Computed values

Al2 Ba5 Er2 O13 Zr1 [P6_3/mmc] by r2SCAN shifted to the HSE06 gap (remark: 4f levels left out) => direct absorption onset at α = 1 μm⁻¹ 4.30 eV, computed absorption onset relative to the band gap 0.39 eV, direct absorption onset at α = 10 μm⁻¹ 6.15 eV, direct contribution to the absorption coefficient at 589 nm 0.00 per μm, maximum theoretical PV efficiency for a 0.5-micrometer-thick absorber (direct absorption only) 0.0 %
Cu1 P1 S4 Sr1 [I-4] by r2SCAN+rVV10 shifted to the HSE06 gap => direct absorption onset at α = 1 μm⁻¹ 3.21 eV, computed absorption onset relative to the band gap 0.06 eV, direct absorption onset at α = 10 μm⁻¹ 3.53 eV, direct contribution to the absorption coefficient at 589 nm 0.00 per μm, maximum theoretical PV efficiency for a 0.5-micrometer-thick absorber (direct absorption only) 2.7 %